hexagonal Ni₃Sn (under uniaxial strain of +2.4% in the [11̄00] direction) was studied in DFT-PBEsol, where its density of states within about 0.2 eV of the Fermi level equals 0.617 states/eV per atom, its energy relative to the unstrained cell equals 4.792 meV/atom and its uniaxial stress, positive in tension equals 4.997 GPa.

Within MN15-L, intermetallic AuCu₂Al [Pmmm, #47] (fixed AuCu₂Zn cell) is found to have a density of states within about 0.2 eV of the Fermi level of 0.274 states/eV per atom and a mean Fermi velocity of 10.47 10⁵ m/s.

Within DFT-PBEsol, CrIr3 [Pm-3m] (-0.75% biaxial strain in the (110) plane) is found to have a density of states within about 0.2 eV of the Fermi level of 0.704 states/eV per atom, a mean Fermi velocity of 5.674 10⁵ m/s, a spin polarisation near the Fermi level of 39.94 %, a largest spin moment on one atom of 1.599 μB, an energy relative to the unstrained cell of 3.845 meV/atom and a mean in-plane stress, positive in tension of -6.152 GPa.

the zirconium ruthenium cobalt phosphide ZrRuCoP₂ [I4̄m2, #119] was studied in DFT-PBEsol, where its density of states within about 0.2 eV of the Fermi level equals 0.421 states/eV per atom, its shear modulus (Hill average) equals 99.58 GPa, its Young's modulus (Hill average) equals 260.4 GPa, its elastic constant C11 equals 360.9 GPa, its elastic constant C12 equals 150.0 GPa and its elastic constant C13 equals 159.2 GPa.

Within r2SCAN+SOC, Co2TiSi2 [I4/mmm] is found to have a density of states within about 0.2 eV of the Fermi level of 0.486 states/eV per atom.

Within HSE12, In₄GeS₃ [I4/mmm, #139] (under uniaxial strain of +1% in the [100] direction) is found to have a density of states within about 0.2 eV of the Fermi level of 0.217 states/eV per atom, an energy relative to the unstrained cell of 0.651 meV/atom and a uniaxial stress, positive in tension of 0.879 GPa.

Within WC, the hafnium antimonide HfSb₂ [P4/nmm, #129] (under +6.75% shear between [110] and [001]) is found to have a density of states within about 0.2 eV of the Fermi level of 0.332 states/eV per atom.

Within DFT-PBEsol, intermetallic Ta₂NbRh [P4/mmm, #123] is found to have a density of states within about 0.2 eV of the Fermi level of 0.744 states/eV per atom, a mean Fermi velocity of 4.061 10⁵ m/s, a shear modulus (Hill average) of 81.90 GPa, a Young's modulus (Hill average) of 219.5 GPa, an elastic constant C11 of 329.8 GPa and an elastic constant C12 of 191.2 GPa.

cubic perovskite SrFeO3 [Pm-3m] (+4.5% uniaxial strain along [001]) was studied in DFT-PBEsol, where its density of states within about 0.2 eV of the Fermi level equals 0.224 states/eV per atom, its spin polarisation near the Fermi level equals -29.37 %, its largest spin moment on one atom equals 2.711 μB, its energy relative to the unstrained cell equals 14.65 meV/atom and its uniaxial stress, positive in tension equals 9.015 GPa. When unstrained SrFeO3 (cubic perovskite, Pm-3m) is measured, the ordered moment is 2.7 μB (for Fe, 77 K, stoichiometric, helical order).

GeSi3C6 [Cm] was studied in DFT-r2SCAN, where its density of states within about 0.2 eV of the Fermi level equals 0.142 states/eV per atom.

TiRh5 [Cmmm] (at 5 GPa) was studied in vdW-DF3-opt2, where its density of states within about 0.2 eV of the Fermi level equals 1.068 states/eV per atom.

Within DFT-PBEsol, intermetallic TiNiAl₂ [Cmcm, #63] is found to have a density of states within about 0.2 eV of the Fermi level of 0.573 states/eV per atom, a shear modulus (Hill average) of 70.22 GPa, a Young's modulus (Hill average) of 180.0 GPa, a Poisson's ratio (Hill average) of 0.281, a longitudinal speed of sound in a polycrystal of 7.016 km/s and a transverse speed of sound in a polycrystal of 3.870 km/s.